Simulation summary

PBEsol+DMFT gives Ir2Ni8Zn [C2/m, no. 12] a calculated VBM–CBM gap of 0.00 eV.
DFT-LDA predicts that the (110) face of Ag2SbTe2Se [Cmc21, no. 36] (12.4 Å thick) has a density of electronic states g(E) within roughly 0.2 eV on either side of the Fermi level of 0.483 states/eV per atom.